Computed values

three-coordinate F next to Y in the HfO₂ layer of a HfO₂ (2 nm)/SiO₂ (1.17 nm) gate stack was studied in HSE06 trap levels in a multiphonon trap-assisted tunnelling and Tsu-Esaki device model, where its log₁₀ J_G (A cm⁻²) equals -2.41.